Simulation summary

We ran TASK on F interstitial near the amorphous HfO$_2$/amorphous InGaZn$_4$O$_7$ interface (0.4 Å into the amorphous InGaZn4O7 from interface 2, bonded to 2 Hf at charge +1, bonded to 1 Hf at charge -1) (remark: one site in one model; a metastable level in HSE06; the glass itself may hold the carrier; includes a wider rearrangement of the stack; the defect moves or rebonds away from this site; not converged with the cell's size; its depth differs with its charge; the same calculation in HSE06 missed its lab check) and found that its (0/-1) charge transition level above the VBM of amorphous InGaZn$_4$O$_7$ is 0.14 eV.